Calculated properties

Calculations on Ta7MoSi4 (Immm) (close pair) with DFT-HSE06 yield an electronic density of states near the Fermi level (within about 0.4 eV) of 0.458 states/eV per atom.
With PET-OMAD-S (machine-learned potential), we obtain for trigonal Mg2CdHgTe4 (P3m1) a formation energy of -0.5 eV per atom.